Relaxed structures from a DFT study of these cases:
- an O vacancy with 2 N in place of 2 O beside it near the interface of HfO2 on Si(001)
- an O vacancy near the interface of HfO2 on Si(001)

They can include metastable forms and reference structures, such as a clean host or a free molecule. Learned potentials proposed many of the starting structures, and made any amorphous part.

A periodic cell (H4Hf39N2O87Si104), relaxed in r2SCAN:
236
Lattice="10.8885 0 0 0 10.8885 0 -0.3885 -0.5417 31.6355" pbc="T T T"
O 1.353 9.377 0.145
O 1.213 4.18 0.262
Si 7.661 8.398 0.383
Si 0.17 10.491 0.395
Si 5.389 10.73 0.417
Si 2.407 3.085 0.552
Si 10.873 5.206 0.635
Si 7.464 3.195 0.728
Si 5.846 4.987 0.709
Si 2.411 8.242 0.677
Si 1.236 1.332 1.676
Si 9.342 9.495 1.697
Si 6.553 1.357 1.838
Si 9.318 4.047 1.922
Si 3.989 4.126 1.916
Si 1.146 6.771 1.949
Si 6.706 6.813 1.886
Si 3.947 9.527 1.865
Si 8.03 0.005 3.108
Si 10.738 2.628 3.146
Si 2.568 0.041 3.166
Si 5.298 8.151 3.218
Si 10.646 8.174 3.198
Si 5.235 2.683 3.275
Si 2.598 5.47 3.254
Si 8.066 5.496 3.289
Si 9.367 1.331 4.538
Si 1.207 4.047 4.524
Si 6.68 9.543 4.524
Si 1.174 9.551 4.512
Si 3.889 1.346 4.621
Si 6.642 4.09 4.567
Si 3.922 6.834 4.608
Si 9.396 6.832 4.651
Si 5.306 -0.01 5.916
Si 10.716 -0.006 5.916
Si 2.544 2.731 5.949
Si 8.021 2.718 5.902
Si 5.28 5.449 5.938
Si 10.775 5.431 5.926
Si 2.535 8.2 5.912
Si 8.004 8.2 5.944
Si 1.177 1.367 7.279
Si 6.657 1.365 7.286
Si 3.918 4.096 7.31
Si 9.382 4.084 7.262
Si 1.22 6.812 7.303
Si 6.642 6.826 7.279
Si 3.922 9.533 7.269
Si 9.368 9.543 7.313
Si 2.561 0.016 8.612
Si 10.73 2.738 8.642
Si 8.024 5.464 8.604
Si 5.269 8.168 8.637
Si 8.008 0.013 8.679
Si 5.298 2.732 8.653
Si 2.576 5.465 8.688
Si 10.729 8.172 8.659
Si 3.901 1.367 9.985
Si 9.381 1.398 10.018
Si 1.192 4.089 10.026
Si 6.68 4.125 9.986
Si 3.953 6.824 10.049
Si 9.359 6.802 10.004
Si 6.614 9.522 10.013
Si 1.222 9.55 9.993
Si -0.122 0.042 11.357
Si 5.238 0.007 11.355
Si 2.564 2.722 11.376
Si 8.048 2.799 11.365
Si 5.328 5.444 11.394
Si 10.721 5.462 11.384
Si 7.961 8.128 11.364
Si 2.581 8.211 11.377
Si 6.602 1.448 12.604
Si 9.353 9.543 12.603
Si 3.954 4.067 12.72
Si 1.236 6.82 12.697
Si 1.216 1.386 12.787
Si 9.396 4.125 12.813
Si 6.65 6.776 12.834
Si 3.897 9.566 12.794
Si 7.991 0.103 13.859
Si 10.703 8.198 13.959
Si 5.297 2.701 14.114
Si 2.643 5.461 14.057
Si 5.24 8.156 14.15
Si 2.568 0.065 14.21
Si -0.082 2.803 14.193
Si 8.022 5.414 14.269
Si 6.671 9.664 15.234
Si 9.181 1.504 15.278
Si 9.495 6.837 15.448
Si 1.118 9.518 15.401
Si 3.949 6.731 15.545
Si 3.967 1.425 15.601
Si 6.627 3.962 15.596
Si 1.386 4.154 15.562
Si 10.305 -0.105 16.525
Si 8.15 8.423 16.487
Si 2.037 7.679 16.629
Si 0.385 5.932 16.731
Si 5.473 0.034 16.827
Si 3.092 3.184 17.008
O 9.217 9.61 17.188
O 7.156 7.752 17.539
O 6.497 1.113 17.567
Si 5.111 4.741 17.564
Si 6.902 2.7 17.717
O 10.648 0.555 17.997
H 2.243 8.144 18.015
O 4.895 9.889 18.011
H 8.306 2.876 18.107
O 0.034 5.484 18.255
N 2.652 2.42 18.471
O 5.476 6.043 18.523
N 5.837 3.56 18.783
Hf 5.873 8.089 19.041
Hf 9.274 10.332 19.242
Hf 1.1 1.503 19.4
O 7.489 9.453 19.459
O 3.767 7.921 19.634
O 1.638 10.339 19.552
O 8.172 1.036 19.803
O 10.621 2.902 19.836
O 8.618 6.255 19.814
Hf 3.608 10.034 19.758
Hf 10.124 4.898 19.954
O 4.627 0.993 20.114
Hf 3.946 3.068 20.14
O 10.054 8.769 20.202
Hf 6.831 5.132 20.341
O 8.427 3.833 20.549
O 2.517 4.498 20.513
O 6.568 7.209 20.714
O 5.328 9.478 20.748
Hf 6.491 0.311 20.771
O 10.458 0.4 20.805
O 4.87 4.927 20.973
O 2.167 1.924 21.093
Hf 3.261 6.535 21.099
Hf 8.47 7.859 21.201
Hf 9.177 2.071 21.329
O 0.379 5.269 21.53
Hf 0.792 9.605 21.473
O 1.497 7.649 21.57
O 2.861 10.112 21.684
O 7.584 9.852 21.94
O 7.221 1.837 21.997
O 4.192 2.791 22.244
Hf 1.65 3.752 22.277
O 6.905 5.028 22.405
O 9.147 6.309 22.381
O 4.41 7.459 22.351
O -0.247 2.804 22.579
O 5.322 0.26 22.714
Hf 3.334 0.879 22.738
O 10.067 8.664 22.724
Hf 5.647 8.908 22.83
O 3.047 5.324 22.915
Hf 0.176 6.737 23.003
Hf 5.082 4.472 23.173
O 7.434 7.929 23.285
O 9.104 0.786 23.409
O 0.882 10.474 23.363
O 2.034 2.169 23.65
Hf 8.613 9.733 23.781
Hf 6.812 1.434 23.983
O 0.871 4.996 24.041
Hf 7.842 5.97 24.013
Hf 0.19 1.421 24.079
O 6.228 3.26 24.275
O 1.647 7.664 24.34
O 3.27 -0.281 24.48
O 5.743 5.958 24.517
O 6.728 10.311 24.564
O 9.941 6.634 24.819
O 4.93 8.554 24.755
Hf 2.652 5.912 24.928
O 3.72 4.151 25.09
O 8.575 4.404 25.186
Hf 1.647 9.537 25.259
O 5.09 1.38 25.468
O 0.255 2.812 25.524
O 7.988 1.475 25.748
O 8.967 9.585 25.714
O 0.734 0.372 25.817
Hf 10.529 4.754 25.751
O 7.659 7.019 25.847
Hf 4.807 10.294 25.85
Hf 5.678 7.222 26.116
Hf 4.322 2.918 26.477
O 1.428 5.589 26.517
O 3.663 6.779 26.475
Hf 9.428 7.718 26.585
Hf 7.769 3.251 26.771
O 0.382 8.632 26.751
O 3.089 9.457 26.765
O 5.903 4.126 26.872
O 6.222 9.168 27.033
Hf 8.002 -0.149 27.272
O 9.749 3.332 27.327
Hf 0.451 1.789 27.363
O 2.459 2.672 27.378
O 9.905 5.938 27.488
O 4.496 0.36 27.871
O 9.808 0.45 27.867
O 7.094 1.686 27.991
Hf 2.299 6.628 28.091
O 6.106 6.703 28.113
O 8.893 8.848 28.211
O 1.429 0.188 28.549
O 7.813 4.304 28.703
O 3.642 5.265 28.684
Hf -0.069 9.688 28.7
O 4.716 2.932 28.778
Hf 3.135 9.904 28.754
Hf 5.841 4.85 28.86
Hf 10.031 4.575 29.007
O 1.67 8.437 28.994
O 0.479 2.944 29.108
O 6.946 -0.454 29.153
Hf 2.446 3.613 29.185
O 1.159 5.345 29.163
Hf 6.404 8.466 29.169
Hf 5.641 1.15 29.257
O 4.431 8.485 29.262
O 7.522 7.365 30.497
O 10.202 10.23 30.512
O 4.47 0 30.64
O 2.764 2.417 30.748
O 5.388 4.868 30.783
H 7.281 2.311 30.883
O 9.757 5.104 30.9
H 2.675 7.015 31.161
O 6.122 9.042 31.577

A periodic cell (H4Hf39N2O87Si104), relaxed in r2SCAN:
236
Lattice="10.8885 0 0 0 10.8885 0 -0.3885 -0.5417 31.6355" pbc="T T T"
O 1.325 9.366 0.156
O 1.208 4.195 0.257
Si 7.65 8.398 0.395
Si 0.15 10.487 0.412
Si 5.37 10.73 0.415
Si 2.383 3.081 0.569
Si 10.856 5.207 0.64
Si 7.443 3.193 0.735
Si 5.83 4.991 0.731
Si 2.39 8.236 0.683
Si 1.216 1.325 1.691
Si 9.325 9.491 1.713
Si 6.538 1.349 1.842
Si 9.306 4.037 1.924
Si 3.971 4.119 1.929
Si 6.696 6.812 1.902
Si 3.932 9.518 1.865
Si 1.132 6.764 1.961
Si 8.012 -0.002 3.12
Si 2.555 0.03 3.173
Si 10.718 2.618 3.158
Si 5.281 8.145 3.228
Si 10.633 8.165 3.211
Si 5.221 2.674 3.283
Si 2.581 5.46 3.269
Si 8.056 5.486 3.296
Si 1.191 4.032 4.534
Si 1.163 9.538 4.524
Si 6.665 9.531 4.534
Si 3.878 1.33 4.626
Si 9.352 1.318 4.554
Si 6.632 4.079 4.576
Si 3.91 6.822 4.622
Si 9.386 6.816 4.661
Si 5.292 -0.025 5.925
Si 10.704 -0.022 5.929
Si 8.005 2.705 5.916
Si 10.761 5.413 5.937
Si 2.522 8.184 5.927
Si 7.989 8.182 5.949
Si 2.529 2.709 5.953
Si 5.271 5.433 5.952
Si 1.169 1.347 7.293
Si 6.641 1.346 7.296
Si 3.905 4.069 7.313
Si 9.372 4.065 7.277
Si 1.207 6.788 7.313
Si 6.635 6.811 7.295
Si 3.913 9.517 7.282
Si 9.355 9.517 7.319
Si 2.554 -0.007 8.629
Si 8.016 5.444 8.621
Si 7.995 -0.011 8.68
Si 5.277 2.704 8.664
Si 10.721 2.716 8.654
Si 2.563 5.432 8.69
Si 10.714 8.144 8.668
Si 5.259 8.152 8.652
Si 3.89 1.34 10.017
Si 9.372 1.364 10.017
Si 1.186 4.062 10.044
Si 6.66 4.098 9.983
Si 3.941 6.787 10.043
Si 9.357 6.772 10.032
Si 1.215 9.515 9.996
Si 6.606 9.509 10.029
Si -0.128 0.004 11.349
Si 8.03 2.767 11.342
Si 5.234 -0.014 11.389
Si 2.55 2.696 11.406
Si 5.311 5.413 11.391
Si 10.728 5.43 11.415
Si 7.947 8.104 11.372
Si 2.565 8.158 11.368
Si 6.599 1.455 12.629
Si 9.356 9.504 12.604
Si 3.945 4.051 12.743
Si 1.25 6.784 12.745
Si 1.197 1.339 12.798
Si 9.367 4.079 12.796
Si 6.632 6.744 12.824
Si 3.888 9.49 12.782
Si 7.985 0.059 13.822
Si 10.691 8.157 13.983
Si 5.304 2.726 14.14
Si 2.648 5.424 14.122
Si 2.559 -0.024 14.176
Si -0.123 2.753 14.167
Si 8.004 5.382 14.225
Si 5.213 8.092 14.154
Si 6.678 9.602 15.166
Si 9.237 1.352 15.301
Si 1.131 9.443 15.434
Si 3.981 1.316 15.514
Si 1.33 4.072 15.533
Si 9.48 6.767 15.451
Si 6.587 4.083 15.652
Si 3.936 6.731 15.67
Si 8.126 8.369 16.443
Si 10.339 -0.247 16.549
Si 0.373 5.855 16.739
Si 1.987 7.637 16.661
Si 5.546 0.013 16.755
Si 7.674 2.323 16.787
Si 2.951 2.922 16.887
Si 5.107 5.216 17.203
O 9.184 9.524 17.205
O 6.636 1.129 17.34
O 7.011 7.746 17.409
N 4.046 3.982 17.686
O 10.58 0.459 18.028
H 8.39 2.844 17.982
O 4.997 9.944 18.019
H 2.152 8.078 18.066
N 2.437 2.088 18.268
O 0.074 5.416 18.282
O 5.714 5.906 18.61
Hf 5.936 8.043 19.061
Hf 9.242 10.273 19.28
Hf 1.013 1.421 19.421
O 7.686 9.074 19.495
O 3.823 7.951 19.637
O 1.637 10.293 19.6
Hf 3.874 3.09 19.673
Hf 3.641 10.081 19.708
O 10.565 2.876 19.805
O 8.692 6.237 19.808
O 8.112 0.956 19.881
O 5.8 3.487 19.974
Hf 10.203 4.887 20.012
O 4.526 1.053 20.08
O 10.145 8.769 20.227
Hf 6.916 5.052 20.394
O 3.103 4.732 20.588
O 8.527 3.873 20.699
O 5.409 9.62 20.706
O 10.442 0.383 20.848
O 6.552 7.135 20.755
Hf 6.376 0.609 20.875
O 2.188 2.127 21.012
Hf 8.478 7.841 21.128
Hf 3.181 6.744 21.177
Hf 9.226 2.073 21.38
O 0.652 5.273 21.467
Hf 0.794 9.649 21.494
O 1.486 7.714 21.636
O 2.881 10.19 21.674
O 7.561 9.979 21.935
O 7.268 1.974 22.129
Hf 1.899 3.775 22.323
O 4.424 7.62 22.338
O 6.604 5.06 22.403
O 9.169 6.19 22.372
O 4.133 2.903 22.465
O -0.169 2.829 22.561
O 5.332 0.383 22.746
Hf 3.35 0.948 22.731
O 10.056 8.622 22.708
Hf 5.705 9.024 22.806
O 3.203 5.409 23.012
Hf 0.169 6.711 23.019
O 7.467 7.954 23.215
O 0.834 -0.399 23.405
O 9.131 0.829 23.417
Hf 5.067 4.338 23.529
O 2.034 2.174 23.672
Hf 8.658 9.752 23.723
Hf 7.801 6.016 24.002
Hf 6.893 1.448 24.064
Hf 0.185 1.479 24.107
O 0.935 5.025 24.055
O 1.656 7.693 24.364
O 3.273 -0.235 24.461
O 6.76 10.341 24.541
O 6.428 3.308 24.561
O 5.747 5.995 24.618
O 9.971 6.678 24.816
O 4.969 8.616 24.756
Hf 2.674 5.983 24.988
O 3.727 4.148 25.247
O 8.606 4.5 25.181
Hf 1.641 9.593 25.266
O 5.117 1.418 25.492
O 0.275 2.868 25.548
O 8.982 9.637 25.678
O 0.753 0.432 25.847
O 8.092 1.493 25.768
Hf 10.549 4.806 25.77
O 7.67 7.11 25.789
Hf 4.791 10.342 25.851
Hf 5.692 7.311 26.155
O 3.674 6.858 26.524
O 1.433 5.653 26.555
Hf 9.442 7.779 26.567
Hf 4.321 2.867 26.653
Hf 7.722 3.308 26.706
O 0.387 8.688 26.762
O 3.09 9.543 26.774
O 5.853 4.167 26.95
O 6.234 9.256 27.047
Hf 8.009 -0.11 27.263
O 9.712 3.382 27.313
Hf 0.424 1.84 27.392
O 2.428 2.717 27.465
O 9.888 5.996 27.483
O 4.471 0.476 27.886
O 9.801 0.492 27.897
O 7.03 1.724 27.927
Hf 2.3 6.677 28.143
O 6.142 6.767 28.128
O 8.883 8.894 28.195
O 1.416 0.238 28.579
O 7.801 4.349 28.694
O 3.623 5.305 28.742
Hf -0.069 9.732 28.717
Hf 3.141 9.974 28.778
O 4.721 2.975 28.856
Hf 5.842 4.915 28.894
Hf 9.969 4.625 29.003
O 1.682 8.5 29.014
O 0.421 3.005 29.129
O 6.966 -0.392 29.181
O 1.124 5.408 29.191
O 4.441 8.537 29.232
Hf 6.422 8.527 29.199
Hf 5.663 1.197 29.296
Hf 2.384 3.675 29.257
O 7.526 7.383 30.503
O 10.185 10.236 30.529
O 4.453 0.005 30.634
O 2.73 2.412 30.759
O 5.389 4.906 30.814
H 7.246 2.316 30.879
O 9.729 5.113 30.912
H 2.65 7.016 31.159
O 6.109 9.044 31.562

A periodic cell (H4Hf39N2O87Si104, charge +1, net moment 1 μB), relaxed in r2SCAN:
236
Lattice="10.8885 0 0 0 10.8885 0 -0.3885 -0.5417 31.6355" pbc="T T T"
O 1.323 9.311 0.167
O 1.203 4.125 0.278
Si 7.649 8.355 0.38
Si 0.164 10.45 0.412
Si 5.371 10.692 0.424
Si 2.412 3.043 0.54
Si 7.452 3.149 0.732
Si 5.834 4.944 0.727
Si 10.875 5.16 0.657
Si 2.396 8.185 0.678
Si 1.245 1.281 1.677
Si 9.331 9.442 1.696
Si 6.548 1.304 1.84
Si 9.312 3.988 1.922
Si 3.982 4.067 1.927
Si 6.706 6.764 1.893
Si 3.938 9.467 1.864
Si 1.151 6.713 1.968
Si 10.733 2.563 3.142
Si 8.018 10.829 3.11
Si 2.561 -0.024 3.167
Si 5.287 8.089 3.22
Si 10.633 8.113 3.197
Si 5.226 2.618 3.278
Si 2.592 5.402 3.269
Si 8.058 5.433 3.29
Si 9.364 1.259 4.534
Si 1.198 3.973 4.525
Si 1.165 9.482 4.508
Si 6.671 9.473 4.523
Si 3.884 1.271 4.619
Si 6.637 4.02 4.564
Si 3.92 6.763 4.612
Si 9.392 6.761 4.648
Si 5.295 -0.088 5.916
Si 10.706 -0.084 5.918
Si 2.532 2.648 5.946
Si 8.011 2.642 5.899
Si 5.274 5.368 5.941
Si 10.763 5.353 5.925
Si 2.522 8.123 5.91
Si 7.992 8.12 5.942
Si 1.171 1.28 7.277
Si 6.65 1.282 7.278
Si 3.909 4.005 7.302
Si 9.376 3.998 7.257
Si 1.21 6.726 7.296
Si 6.64 6.735 7.277
Si 3.913 9.449 7.261
Si 9.361 9.454 7.306
Si 2.55 -0.08 8.615
Si 10.718 2.648 8.64
Si 8.017 5.367 8.611
Si 5.253 8.073 8.627
Si 7.996 -0.077 8.67
Si 5.284 2.637 8.653
Si 2.56 5.367 8.68
Si 10.717 8.078 8.662
Si 3.893 1.265 9.986
Si 9.375 1.296 10.004
Si 1.183 3.991 10.021
Si 6.667 4.022 9.979
Si 3.936 6.72 10.028
Si 9.36 6.695 10.009
Si 1.217 9.446 9.989
Si 6.607 9.419 9.989
Si -0.131 -0.062 11.347
Si 5.228 -0.116 11.349
Si 2.55 2.62 11.379
Si 8.031 2.683 11.355
Si 5.309 5.346 11.376
Si 10.719 5.351 11.405
Si 7.942 8.025 11.351
Si 2.562 8.087 11.372
Si 6.601 1.308 12.586
Si 9.354 9.417 12.577
Si 3.951 3.964 12.701
Si 1.24 6.702 12.728
Si 1.206 1.276 12.781
Si 9.373 4.005 12.802
Si 6.628 6.676 12.806
Si 3.895 9.421 12.776
Si 7.985 -0.06 13.843
Si 10.669 8.079 13.972
Si 5.294 2.581 14.066
Si 2.651 5.334 14.091
Si 2.556 -0.089 14.175
Si -0.096 2.686 14.177
Si 7.98 5.312 14.219
Si 5.229 8.036 14.161
Si 6.686 9.507 15.231
Si 9.268 1.257 15.265
Si 9.444 6.707 15.44
Si 1.103 9.393 15.401
Si 3.96 1.265 15.51
Si 6.59 3.882 15.532
Si 1.374 4.006 15.541
Si 3.835 6.741 15.618
Si 8.126 8.279 16.579
Si 10.358 10.588 16.554
Si 7.743 2.256 16.727
Si 0.364 5.819 16.705
Si 1.94 7.631 16.657
Si 5.562 0.021 16.753
Si 3.113 2.997 16.929
O 4.605 6.013 16.895
O 9.223 9.467 17.243
O 6.684 1.099 17.304
Si 5.06 4.444 17.285
O 7.061 7.605 17.595
H 8.446 2.852 17.888
O -0.218 0.475 17.983
O 4.998 10.014 18.037
H 2.2 8.041 18.056
O 0.012 5.424 18.232
N 2.674 2.45 18.479
N 5.546 4.208 18.899
Hf 5.94 8.298 19.109
Hf 9.322 10.368 19.293
Hf 1.123 1.542 19.424
O 7.606 9.373 19.483
O 3.89 8.008 19.615
O 1.692 10.386 19.566
O 8.176 1.051 19.845
O 10.624 2.918 19.832
Hf 3.668 10.186 19.783
O 8.647 6.28 19.87
Hf 10.143 4.922 19.973
O 4.671 1.148 20.102
Hf 3.971 3.278 20.11
O 10.094 8.809 20.263
Hf 6.873 5.134 20.449
O 2.532 4.62 20.521
O 8.461 3.847 20.56
O 6.549 7.187 20.626
O 10.49 0.439 20.811
O 5.403 9.633 20.768
Hf 6.488 0.517 20.87
O 2.119 1.98 21.127
O 4.888 5.14 21.161
Hf 3.346 6.666 21.166
Hf 8.46 7.922 21.205
Hf 9.232 2.108 21.362
Hf 0.85 9.666 21.504
O 0.378 5.328 21.552
O 1.532 7.726 21.6
O 2.934 10.199 21.689
O 7.605 9.981 21.951
O 7.273 1.974 22.083
O 4.138 2.931 22.237
Hf 1.691 3.846 22.305
O 9.152 6.402 22.415
O 4.429 7.668 22.395
O 6.954 5.003 22.502
O -0.213 2.878 22.589
O 5.324 0.438 22.744
Hf 3.311 0.991 22.764
O 10.11 8.756 22.776
Hf 5.66 9.099 22.925
O 3.038 5.465 22.958
Hf 0.188 6.808 23.019
Hf 5.062 4.564 23.249
O 7.42 8.014 23.242
O 0.972 -0.29 23.35
O 9.162 0.849 23.43
O 2.061 2.287 23.704
Hf 8.639 9.809 23.788
Hf 7.861 6.054 24.044
Hf 0.217 1.51 24.107
Hf 6.828 1.523 24.065
O 0.873 5.073 24.072
O 6.14 3.304 24.373
O 1.644 7.757 24.366
O 3.312 -0.201 24.504
O 5.763 6.049 24.542
O 6.722 10.376 24.543
O 9.95 6.703 24.843
O 4.943 8.633 24.821
Hf 2.637 6.014 24.974
O 3.717 4.263 25.113
O 8.567 4.477 25.233
Hf 1.674 9.622 25.284
O 5.125 1.422 25.573
O 0.26 2.891 25.555
O 8.953 9.668 25.733
O 0.746 0.446 25.83
O 8.008 1.54 25.788
Hf 10.534 4.832 25.783
O 7.672 7.128 25.849
Hf 4.794 10.357 25.938
Hf 5.693 7.29 26.153
Hf 4.36 3.019 26.481
O 3.67 6.864 26.512
O 1.427 5.679 26.564
Hf 9.443 7.798 26.604
Hf 7.793 3.316 26.834
O 0.383 8.727 26.766
O 3.076 9.543 26.809
O 5.936 4.216 26.912
O 6.24 9.238 27.078
Hf 8.02 -0.095 27.327
Hf 0.474 1.858 27.388
O 2.493 2.739 27.384
O 9.773 3.408 27.364
O 9.905 6.018 27.522
O 4.509 0.384 27.949
O 9.826 0.527 27.899
O 7.101 1.734 28.033
Hf 2.339 6.699 28.143
O 6.136 6.758 28.134
O 8.905 8.925 28.232
O 1.444 0.255 28.579
O 7.833 4.35 28.75
O 3.676 5.316 28.704
Hf -0.051 9.752 28.711
O 4.74 2.983 28.787
Hf 3.141 9.966 28.83
Hf 5.869 4.911 28.9
Hf 10.075 4.646 29.035
O 1.668 8.5 29.03
O 0.518 3.009 29.123
O 6.952 -0.407 29.215
Hf 2.49 3.659 29.198
O 1.194 5.403 29.203
O 4.405 8.478 29.248
Hf 6.389 8.512 29.202
Hf 5.657 1.203 29.308
O 7.505 7.343 30.488
O 10.214 10.238 30.538
O 4.441 -0.026 30.656
O 2.785 2.417 30.741
O 5.364 4.856 30.814
H 7.271 2.274 30.885
O 9.767 5.108 30.937
H 2.656 6.967 31.155
O 6.103 9.003 31.572

A periodic cell (H4Hf39N2O87Si104, charge +2), relaxed in r2SCAN:
236
Lattice="10.8885 0 0 0 10.8885 0 -0.3885 -0.5417 31.6355" pbc="T T T"
O 1.311 9.316 0.17
O 1.19 4.128 0.292
Si 7.644 8.364 0.381
Si 0.155 10.457 0.407
Si 5.367 10.7 0.417
Si 2.403 3.051 0.542
Si 7.447 3.155 0.731
Si 5.832 4.951 0.719
Si 10.864 5.168 0.657
Si 2.389 8.192 0.674
Si 1.235 1.289 1.675
Si 9.323 9.453 1.697
Si 6.538 1.315 1.839
Si 9.3 3.998 1.924
Si 3.976 4.079 1.925
Si 6.697 6.773 1.891
Si 3.929 9.477 1.858
Si 1.142 6.722 1.966
Si 8.007 -0.049 3.109
Si 10.722 2.571 3.141
Si 2.55 -0.015 3.164
Si 5.276 8.099 3.215
Si 10.622 8.123 3.196
Si 5.215 2.63 3.277
Si 2.58 5.411 3.267
Si 8.045 5.443 3.291
Si 9.355 1.265 4.531
Si 1.189 3.978 4.52
Si 1.157 9.487 4.503
Si 6.662 9.48 4.519
Si 3.875 1.279 4.612
Si 6.629 4.026 4.563
Si 3.913 6.769 4.606
Si 9.384 6.768 4.644
Si 5.284 -0.08 5.915
Si 10.695 -0.077 5.918
Si 8.001 2.649 5.9
Si 2.521 2.655 5.945
Si 5.263 5.376 5.942
Si 10.752 5.359 5.924
Si 2.51 8.13 5.91
Si 7.981 8.128 5.941
Si 1.165 1.282 7.272
Si 6.642 1.285 7.274
Si 3.902 4.008 7.296
Si 9.37 4.002 7.254
Si 1.204 6.728 7.29
Si 6.635 6.739 7.273
Si 3.906 9.452 7.256
Si 9.355 9.455 7.301
Si 2.539 -0.077 8.618
Si 10.709 2.654 8.641
Si 8.008 5.371 8.615
Si 5.244 8.079 8.628
Si 7.986 -0.072 8.671
Si 5.274 2.641 8.655
Si 2.551 5.371 8.681
Si 10.709 8.081 8.665
Si 3.886 1.265 9.981
Si 9.37 1.294 9.998
Si 1.179 3.991 10.017
Si 6.661 4.021 9.976
Si 3.931 6.721 10.021
Si 9.357 6.695 10.008
Si 1.21 9.444 9.989
Si 6.604 9.417 9.984
Si 5.22 -0.115 11.351
Si 10.745 -0.061 11.352
Si 2.541 2.619 11.384
Si 8.023 2.683 11.359
Si 5.302 5.351 11.377
Si 10.713 5.352 11.412
Si 7.935 8.028 11.358
Si 2.555 8.087 11.376
Si 6.602 1.297 12.583
Si 9.351 9.412 12.582
Si 3.947 3.963 12.691
Si 1.241 6.695 12.729
Si 1.196 1.272 12.778
Si 9.368 4.002 12.8
Si 6.624 6.675 12.805
Si 3.894 9.417 12.773
Si 7.973 -0.069 13.866
Si 10.669 8.079 13.983
Si 5.293 2.586 14.063
Si 2.647 5.325 14.098
Si 2.546 -0.091 14.174
Si -0.113 2.677 14.184
Si 7.976 5.312 14.223
Si 5.223 8.036 14.17
Si 9.253 1.252 15.281
Si 6.669 9.502 15.252
Si 9.436 6.709 15.437
Si 1.104 9.391 15.41
Si 3.956 1.269 15.483
Si 6.59 3.879 15.525
Si 1.361 3.995 15.534
Si 3.832 6.735 15.623
Si 8.131 8.285 16.612
Si 10.36 10.589 16.568
Si 7.723 2.255 16.744
Si 0.361 5.82 16.714
Si 1.941 7.63 16.668
Si 5.527 0.027 16.772
Si 3.112 3.003 16.941
O 4.622 6.013 16.889
O 9.233 9.461 17.246
O 6.643 1.114 17.308
Si 5.072 4.446 17.291
O 7.118 7.61 17.667
H 8.423 2.859 17.9
O 10.655 0.485 17.991
O 4.897 10.016 18.007
H 2.203 8.033 18.067
O 0.017 5.414 18.234
N 2.679 2.443 18.474
N 5.569 4.201 18.892
Hf 5.926 8.339 19.121
O 7.403 9.695 19.34
Hf 9.278 10.411 19.291
Hf 1.121 1.539 19.441
O 3.887 8 19.611
O 1.671 10.377 19.562
O 8.217 1.144 19.833
O 10.637 2.919 19.841
Hf 3.642 10.184 19.799
O 8.679 6.275 19.891
Hf 10.169 4.912 19.992
O 4.678 1.129 20.095
Hf 3.994 3.27 20.119
O 10.01 8.822 20.232
Hf 6.894 5.152 20.445
O 2.55 4.604 20.516
O 8.476 3.865 20.588
O 6.602 7.239 20.61
O 10.485 0.439 20.82
Hf 6.524 0.462 20.799
O 5.363 9.615 20.793
O 2.145 1.976 21.123
O 4.904 5.145 21.144
Hf 3.346 6.657 21.165
Hf 8.517 7.86 21.28
Hf 9.226 2.116 21.388
Hf 0.821 9.66 21.508
O 0.414 5.322 21.561
O 1.528 7.726 21.589
O 2.89 10.209 21.701
O 7.655 9.926 21.891
O 7.265 1.938 22.051
O 4.157 2.933 22.235
Hf 1.715 3.828 22.313
O 9.186 6.349 22.447
O 4.445 7.644 22.391
O 6.96 5.041 22.491
O -0.186 2.874 22.597
O 5.345 0.406 22.727
O 10.105 8.709 22.749
Hf 3.352 0.984 22.759
Hf 5.689 9.074 22.909
O 3.051 5.456 22.958
Hf 0.229 6.788 23.041
Hf 5.082 4.569 23.243
O 7.452 7.998 23.262
O 0.906 -0.343 23.381
O 9.153 0.867 23.425
O 2.078 2.254 23.701
Hf 8.659 9.815 23.785
Hf 6.836 1.513 24.035
Hf 0.23 1.501 24.113
O 0.897 5.054 24.086
Hf 7.874 6.036 24.073
O 6.186 3.309 24.335
O 1.663 7.736 24.371
O 3.302 -0.213 24.491
O 6.761 10.356 24.503
O 5.771 6.043 24.553
O 4.956 8.637 24.807
O 9.969 6.692 24.856
Hf 2.663 5.994 24.986
O 3.739 4.241 25.113
O 8.586 4.462 25.238
Hf 1.67 9.612 25.283
O 5.124 1.419 25.533
O 0.273 2.88 25.559
O 8.98 9.656 25.723
O 0.765 0.444 25.841
O 8 1.52 25.787
Hf 10.552 4.822 25.794
O 7.683 7.112 25.866
Hf 4.789 10.355 25.921
Hf 5.701 7.298 26.151
Hf 4.361 2.994 26.489
O 3.684 6.864 26.516
O 1.447 5.665 26.572
Hf 9.456 7.789 26.609
Hf 7.803 3.3 26.831
O 0.397 8.716 26.776
O 3.086 9.543 26.803
O 5.942 4.189 26.908
O 6.249 9.246 27.062
Hf 8.028 -0.101 27.322
Hf 0.482 1.851 27.396
O 2.497 2.733 27.39
O 9.782 3.397 27.369
O 9.922 6.009 27.526
O 4.514 0.398 27.93
O 9.834 0.517 27.897
O 7.115 1.728 28.039
Hf 2.345 6.696 28.148
O 6.143 6.755 28.129
O 8.909 8.919 28.23
O 1.45 0.251 28.588
O 7.84 4.347 28.746
O 3.684 5.316 28.705
Hf -0.044 9.748 28.714
O 4.745 2.98 28.794
Hf 3.15 9.967 28.82
Hf 5.876 4.905 28.89
Hf 10.078 4.639 29.037
O 1.683 8.502 29.037
O 0.525 3.008 29.13
O 6.955 -0.412 29.211
Hf 2.495 3.662 29.2
O 1.201 5.403 29.212
O 4.422 8.487 29.246
Hf 6.403 8.509 29.193
Hf 5.663 1.2 29.3
O 7.508 7.349 30.495
O 10.205 10.242 30.536
O 4.442 -0.018 30.651
O 2.784 2.427 30.752
O 5.372 4.863 30.808
H 7.276 2.277 30.888
O 9.76 5.113 30.938
H 2.651 6.971 31.156
O 6.102 9.011 31.582
